Calculated properties

r²SCAN predicts that Co at the Σ7 (321)[-111] symmetric tilt grain boundary in bcc W (one solute atom per 0.94 nm²) (remark: only its sign was checked against measurements) has a Rice-Wang change in work of separation per solute atom, solute at its most stable site on either fracture surface (negative if embrittling) of -0.18 eV and a segregation-induced change in ideal work of fracture per unit area, solute at its most stable site on either fracture surface of -0.03 J/m².

PBEsol on HSE06 geometries gives nickel at the silicon position (Ni_Si) in 4H-CSi [P63mc, hexagonal] (4H polytype, charge +1, spin 1/2, on the hexagonal site of Si, about Cs symmetry, nucleus: C with 4 Si at 1.88 to 1.89 Å, 4.74 Å from the atom with the most spin, mean of 2 alike) a ¹³C Fermi contact term a of 6.15 MHz, a dipolar ¹³C hyperfine coupling constant T (A∥ = a_iso + 2T) of 1.94 MHz and an integrated spin magnetization in the atom's Voronoi volume of 0.017 electrons.

PBEsol + Boltzmann transport gives Ru2Si [Pnma, orthorhombic] (remark: the same calculation in r2SCAN missed its lab check; the mean free path is too short for Boltzmann transport to be reliable) an a-axis phonon-limited resistivity at 373 K of 63.5 μΩ·cm, a ρb(373 K), phonon-limited of 31.5 μΩ·cm, a phonon-limited electrical resistivity along c at 373 K of 55.9 μΩ·cm and a directionally averaged electron-phonon resistivity at 373 K of 45.9 μΩ·cm.

r²SCAN+rVV10 predicts that a 6-atom Rh cluster on hydroxylated α-Al2O3(0001), with 15.3 bridging OH per nm² (most stable configuration found, no reaction with the surface) (remark: this method missed its lab check) has an energy gain per atom on clustering of isolated adatoms (positive if clustering is favorable) of 2.15 eV, an energy required to detach a single atom from the cluster onto the bare surface as an isolated adatom of 2.83 eV, a ΔE per atom relative to bulk metal of 2.53 eV, an Eb = (E_slab + n E_atom − E_cluster/slab)/n of 3.25 eV, a fragmentation energy into adsorbed clusters of 4 and 2 atoms of 3.90 eV and a fragmentation energy into adsorbed clusters of 3 and 3 atoms of 4.21 eV.